LDA gives Mg₂Si (P4/nmm) a density of states within about 0.2 eV of the Fermi level of 0.282 states/eV per atom.